Compound	Symmetry	Case	Theory	Result
Ga2In2Se3Te	P3m1	-	HSE06@PBE	calculated Eg^dir 0.730 eV
GeSe	-	2D slab, on the lattice of GeTe	LDA	calculated energy gap 0.64 eV
C5Si4Sn	Imm2	-1% biaxial strain in the (001) plane	HSE06@PBE	calculated energy gap 1.59 eV
Ti5Pt5Ge3Si2	R3m	+1.2% biaxial strain in the (0001) plane	SevenNet-0 (machine-learned potential)	volume per atom 17.7 Å³ per atom
CNbTa	P-3m1	+1.5% biaxial strain in the (11-20) plane	r2SCAN	E_strain 9.797 meV per atom; mean in-plane stress σ∥ (positive = tensile) 7.305 GPa
Al4CaSi4Sr	P2/m	-3% biaxial strain in the (001) plane	PBE	longest Al–X distance (X = first-shell neighbor) 2.603 angstrom; relative change in the (001) interplanar spacing 1.695 %
FeNbTe3	P21/m	spins alternating (010) planes	PBE+D3(BJ)	magnetic moment per atom 0.00 μB/atom
MnO14Si5Sr3	P321	-	PBE+U	largest single-site spin moment (m_max) 4.630 μB